CaCr$_{2}$S$_{4}$ in #74
functional: r2SCAN shifted to the HSE06 gap
theoretical onset above band gap: 0.35 eV
onset of direct absorption at 10 per μm: 2.44 eV
direct absorption at 589 nm: 0.048 per μm
efficiency of an ideal solar cell 0.5 μm thick by direct absorption: 15.4 %